r2SCAN run on InGaZnO4 in a low-density amorphous state at 5.53 g/cm³, O atom (bonded to 2 In and 1 Ga; 3.86 Å from the defect) at interstitial H (charge -1; as H on metal; nearest metals Zn at 1.6 Å, In at 2.0 Å, Zn at 3.2 Å, Zn at 3.3 Å and In at 3.7 Å) (remark: such values missed their lab check; a learned potential made the glass; usually not the lowest form at this charge) finished: ¹⁷O C_Q = 3.28 MHz, quadrupolar asymmetry = 0.72